First-principles data

We ran PET-MAD-S 1.6+D3(BJ) (machine-learned potential) on CdHg4S5 in R3m and found that its cell volume per atom is 25.6 Å³ per atom.

When ordered HfSn₀.₅Ge₀.₅O₄ in Immm (at 2.5 GPa) is calculated with MACE-MPA-0 (machine-learned potential), the cell volume per atom is 11.8 Å³ per atom.

We ran SevenNet-0 (machine-learned potential) on Ag₃Co₃Fe₂ in P4mm and found that its cell volume per atom is 13.6 Å³ per atom.

We ran SevenNet-0 (machine-learned potential) on Zr₂LaKO₆ in Pmm2 and found that its cell volume per atom is 14.8 Å³ per atom.